First-principles data

crystal, space group, system, functional, remark, result
Y4Zn3Al, Pmmm, -, optB88-vdW, -, density of electronic states g(E) within roughly 0.4 eV on either side of the Fermi level 0.824 states/eV per atom
PtSTe (001) surface, P21/m, 13.4 Å thick layer, HSE06, -, calculated band gap 0.0 eV
AgCu4Al3 (11-20) surface, P3m1, 4.1 Å thick layer, vdW-DF2, doubtful: it includes the strain energy of another functional's geometry, surface energy 0.9 J m⁻²
V2TiO5 (001) surface, Cmcm, 4.9 Å thick layer, HISS, -, net spin moment 0.5 μ_B/atom